monoclinic ordered Ga0.125Al0.875N [Cm]
functional: HSE06 with spin-orbit coupling where it matters, over all directions
electron effective mass m*: 0.31 m_0

orthorhombic titanium nitride fluoride (TiNF) [Pmmn]
functional: r2SCAN
electron effective mass m*: 0.81 m_0

orthorhombic Sr2Zn3O5 (strontium zinc oxide) [Immm]
functional: HSE06 with spin-orbit coupling where it matters, over all directions
electron effective mass m*: 0.35 m_0

orthorhombic SrTeS3 [Pna2_1]
functional: r²SCAN+rVV10, without spin-orbit coupling, over all directions
electron effective mass m*: 0.67 m_0

tetragonal tristrontium silicate (Sr3SiO5) [I4/mcm]
functional: r²SCAN, without spin-orbit coupling, over all directions
electron effective mass m*: 0.47 m_0

layered alpha-lithium aluminum oxide
functional: r²SCAN+rVV10
electron effective mass m*: 0.54 m_0